First-principles data

## MgSr<sub>2</sub>TeO<sub>6</sub> (space group No. 12)
SevenNet-0+D3(BJ) (machine-learned potential) results
average volume per atom: 13 Å3/atom

## PdNi<sub>3</sub>Pt<sub>4</sub>Si<sub>4</sub> (space group No. 121)
PET-OMat-S (machine-learned potential) results
formation energy from the elements: -0.6 eV/atom

## CsScS2 (space group R3m)
vdW-DF3-opt1 results
calculated band-gap energy: 1.6 eV

## Sn<sub>2</sub>CuAuPd (space group No. 156)
PBEsol results
mean density of states in a window of roughly ±0.2 eV centred on E<sub>F</sub>: 0.284 states/eV per atom
VRH shear modulus G: 20.91 GPa
E<sub>Hill</sub>: 59.01 GPa
elastic stiffness constant C<sub>11</sub>: 135.9 GPa
elastic stiffness constant C<sub>12</sub>: 112.5 GPa
elastic stiffness constant C<sub>13</sub>: 71.18 GPa